formula & space group & case & functional & result \\
\hline
In3Ga2BN6 & P3m1 & at 2.5 GPa & PET-OMAD-S (machine-learned potential) & cell volume per atom 12.3 Å^3/atom \\
NiRu & P4/mmm & on the lattice of NiFe & MACE-MPA-0 (machine-learned potential) & C$_{44}$ 228.2 GPa; Hill-averaged Poisson ratio 0.341; isotropic aggregate V$_{P}$ 7.912 km s⁻¹; shear sound speed (polycrystalline) 3.886 km s⁻¹; elastic Debye temperature θ$_{D}$ 577.5 K \\
ZrSe & P63/mmc & - & MACE-MPA-0 (machine-learned potential) & cell volume per atom 20.1 Å^3/atom \\
Hf2TiS6 & - & sheet, +0.5% biaxial strain in its plane & GLLB-SC & computed min. direct gap 1.411 eV \\
InBAlN3 & P21 & - & GGA-PBEsol & average distance from the B site to its 4 nearest neighbors 1.610 angstrom \\
AlMnLiF$_{6}$ & P321 & - & PBE+U & ΔE$_{f}$ -3.45 eV/atom \\
HfReS2Te2 & Imm2 & -1% biaxial strain in the (001) plane & PET-MAD-S 1.6 (machine-learned potential) & cell volume per atom 24.3 Å^3/atom \\
TaScBa$_{2}$O$_{6}$ & Pmm2 & - & MACE-MPA-0 (machine-learned potential) & ΔE$_{f}$ -3.28 eV/atom \\